With PBE, we obtain for HfTi₃ in P4/mmm (+4.5% shear strain between [110] and [001]) a mean nearest-neighbour (NN) spacing of 2.871 Å, a minimum distance from Ti to its nearest neighbors of 2.838 Å and a longest Ti bond length in the first coordination shell of 3.117 Å. With PBE, we obtain for Ni₂Si (dinickel silicide) in I4/mmm (on the lattice of Pt2Si) a mean nearest-neighbour (NN) spacing of 2.490 Å and a mean bond length between the Ni site and its 10 nearest neighbours of 2.721 Å. Calculations on a sheet of KBiCl4 with PBEsol yield a mean nearest-neighbour (NN) spacing of 2.759 Å, a thickness d from the bottommost to the topmost atom of 3.005 Å, an a-axis length of 4.161 Å, a cell parameter along the b axis of 7.919 Å and a mean bond length between the K site and its 6 nearest neighbours of 3.120 Å. With PBEsol, we obtain for NaLaZr₂O₆ in P4/mmm (on the lattice of NaLaTi2O6) a mean nearest-neighbour (NN) spacing of 2.077 Å and a mean bond length between the Zr site and its 6 nearest neighbours of 1.950 Å. Calculations on ZrCo6Ge6 in P6/mmm (+3% biaxial strain in the (0001) plane, other dimensions held) with PBE yield a mean nearest-neighbour (NN) spacing of 2.477 Å, a minimum distance from Co to its nearest neighbors of 2.457 Å and a longest Co bond length in the first coordination shell of 2.701 Å. With PBEsol, we obtain for WP (tungsten phosphide) in Pnma (on the lattice of FeP) a mean nearest-neighbour (NN) spacing of 2.278 Å and a mean bond length between the W site and its 6 nearest neighbours of 2.300 Å. Calculations on Al₂AsSb in P3m1 (+4.5% uniaxial strain along [1-100], other dimensions held) with PBE yield a mean nearest-neighbour (NN) spacing of 2.570 Å, a minimum distance from Al to its nearest neighbors of 2.514 Å and a longest Al bond length in the first coordination shell of 2.720 Å. With PBE, we obtain for CaLaAlO₄ in I4mm (+3% biaxial strain in the (110) plane, other dimensions held) a mean nearest-neighbour (NN) spacing of 2.119 Å, a minimum distance from O to its nearest neighbors of 1.907 Å and a longest O bond length in the first coordination shell of 2.372 Å. With PBEsol, we obtain for MnCoSn₂ in Fm3̄m (-2.4% biaxial strain in the (111) plane, other dimensions held) (remark: not the ground state) a mean nearest-neighbour (NN) spacing of 2.673 Å, a minimum distance from Mn to its nearest neighbors of 2.676 Å and a longest Mn bond length in the first coordination shell of 2.727 Å. With PBEsol, we obtain for weberite-type Y₃TaO₇ in C222₁ (+2.25% shear strain between [010] and [001]) a mean nearest-neighbour (NN) spacing of 2.087 Å, a minimum distance from Y to its nearest neighbors of 2.194 Å and a longest Y bond length in the first coordination shell of 2.430 Å. Calculations on a sheet of Hf2Sn2SSe7 with PBEsol yield a mean nearest-neighbour (NN) spacing of 2.627 Å, a thickness d from the bottommost to the topmost atom of 3.218 Å, an a-axis length of 7.378 Å, a cell parameter along the b axis of 13.21 Å and a mean bond length between the Hf site and its 6 nearest neighbours of 2.659 Å. Calculations on Ge₃Si₅ in Cm (+1.5% uniaxial strain along [100], other dimensions held) with PBEsol yield a mean nearest-neighbour (NN) spacing of 2.386 Å, a minimum distance from Si to its nearest neighbors of 2.375 Å and a longest Si bond length in the first coordination shell of 2.425 Å. With PBE, we obtain for Pt₂NiCu₃ in P3̄m1 (+2% biaxial strain in the (0001) plane, other dimensions held) a mean nearest-neighbour (NN) spacing of 2.617 Å, a minimum distance from Ni to its nearest neighbors of 2.659 Å and a longest Ni bond length in the first coordination shell of 2.745 Å. With PBEsol, we obtain for MnAs (manganese arsenide) in Pnma (-1.5% biaxial strain in the (001) plane, other dimensions held) a mean nearest-neighbour (NN) spacing of 2.318 Å, a minimum distance from As to its nearest neighbors of 2.318 Å and a longest As bond length in the first coordination shell of 2.513 Å. Calculations on WMoGe₂Si₂ in Cmmm (+0.75% shear strain between [100] and [010]) with PBE yield a mean nearest-neighbour (NN) spacing of 2.643 Å, a minimum distance from Mo to its nearest neighbors of 2.656 Å and a longest Mo bond length in the first coordination shell of 2.740 Å. With PBE, we obtain for hexagonal molybdenum phosphide (+3.38% shear strain between [1-100] and [11-20]) a mean nearest-neighbour (NN) spacing of 2.453 Å, a minimum distance from P to its nearest neighbors of 2.453 Å and a longest P bond length in the first coordination shell of 2.471 Å. Calculations on a sheet of TiSSe (+1.5% uniaxial strain in its plane, at right angles to a shortest lattice vector) with PBEsol yield a mean nearest-neighbour (NN) spacing of 2.440 Å, a thickness d from the bottommost to the topmost atom of 2.951 Å, a minimum distance from Se to its nearest neighbors of 2.550 Å, a longest Se bond length in the first coordination shell of 2.565 Å and an in-plane lateral strain of -0.316 %. With PBEsol, we obtain for Ti3ZrO8 in Pmm2 (on the lattice of Hf3ZrO8) a mean nearest-neighbour (NN) spacing of 1.942 Å and a mean bond length between the Ti site and its 4 nearest neighbours of 1.941 Å. Calculations on orthorhombic tridymite (silica) in C222₁ (-2.4% biaxial strain in the (100) plane, other dimensions held) with PBEsol yield a mean nearest-neighbour (NN) spacing of 1.612 Å, a minimum distance from Si to its nearest neighbors of 1.605 Å and a longest Si bond length in the first coordination shell of 1.624 Å. With PBEsol, we obtain for CdZnO₂ in Cm (on the lattice of MnZnO2) a mean nearest-neighbour (NN) spacing of 1.932 Å and a mean bond length between the Cd site and its 4 nearest neighbours of 2.089 Å. With PBEsol, we obtain for InCl (indium(I) chloride) in Cmcm (+2.4% uniaxial strain along [010], other dimensions held) a mean nearest-neighbour (NN) spacing of 2.844 Å, a minimum distance from In to its nearest neighbors of 2.844 Å and a longest In bond length in the first coordination shell of 3.440 Å. Calculations on AlB₂P₂As in Imm2 (-3% uniaxial strain along [010], other dimensions held) with PBEsol yield a mean nearest-neighbour (NN) spacing of 2.060 Å, a minimum distance from P to its nearest neighbors of 1.998 Å and a longest P bond length in the first coordination shell of 2.014 Å. Calculations on SiGe in P2₁/m (+2.4% biaxial strain in the (001) plane, other dimensions held) with PBE yield a mean nearest-neighbour (NN) spacing of 2.427 Å, a minimum distance from Si to its nearest neighbors of 2.394 Å and a longest Si bond length in the first coordination shell of 2.480 Å. Calculations on Ta5Nb5Ge6 in Cm (+3.6% shear strain between [010] and [100]) with PBEsol yield a mean nearest-neighbour (NN) spacing of 2.614 Å, a minimum distance from Ge to its nearest neighbors of 2.542 Å and a longest Ge bond length in the first coordination shell of 2.994 Å. Calculations on a sheet of MgSnS2 (+1% uniaxial strain along a shortest lattice vector) with r2SCAN yield a mean nearest-neighbour (NN) spacing of 2.478 Å, a thickness d from the bottommost to the topmost atom of 4.704 Å, a minimum distance from Mg to its nearest neighbors of 2.316 Å, a longest Mg bond length in the first coordination shell of 2.318 Å and an in-plane lateral strain of -0.655 %. With rVV10, we obtain for WTi3Se5TeS2 in P3m1 (+3% shear strain between [1-100] and [0001]) a mean nearest-neighbour (NN) spacing of 2.559 Å, a minimum distance from Ti to its nearest neighbors of 2.401 Å and a longest Ti bond length in the first coordination shell of 2.594 Å. With rev-vdW-DF2, we obtain for CuGe₂Zn₃O₆ in P4mm (on the lattice of CuGe2Sn3O6) a mean nearest-neighbour (NN) spacing of 2.004 Å and a mean bond length between the Zn site and its 4 nearest neighbours of 1.959 Å. Calculations on CaGa₂Al₂ in Imm2 (on the lattice of SrGa2Al2) with PBEsol yield a mean nearest-neighbour (NN) spacing of 2.730 Å and a mean bond length between the Ca site and its 16 nearest neighbours of 3.438 Å. Calculations on BiAsSTe₂ in R3m (on the lattice of BiSbSTe2) with r2SCAN+D3(BJ) yield a mean nearest-neighbour (NN) spacing of 2.925 Å and a mean bond length between the As site and its 6 nearest neighbours of 2.809 Å. With PBE, we obtain for MgZnO₂ in Cm (+4.5% shear strain between [100] and [010]) a mean nearest-neighbour (NN) spacing of 1.990 Å, a minimum distance from Zn to its nearest neighbors of 1.994 Å and a longest Zn bond length in the first coordination shell of 2.022 Å. Calculations on cuprite (copper(I) oxide) (+6.75% shear strain between [001] and [110]) with PBEsol yield a mean nearest-neighbour (NN) spacing of 1.830 Å, a minimum distance from Cu to its nearest neighbors of 1.828 Å and a longest Cu bond length in the first coordination shell of 1.835 Å. Calculations on ZrTiCu₂ in P4mm (+1% biaxial strain in the (001) plane, other dimensions held) with PBEsol yield a mean nearest-neighbour (NN) spacing of 2.683 Å, a minimum distance from Cu to its nearest neighbors of 2.602 Å and a longest Cu bond length in the first coordination shell of 3.232 Å.